HfZrO4 (space group Pc), S on O's site, polar orthorhombic phase, Hf and Zr in alternate (001) planes, charge 0, at a 3-fold site of O, C1 symmetry
functional: RPBE at r²SCAN's lattice
mean distance from S to 2 Hf neighbours (for the defect's S): 2.379 Å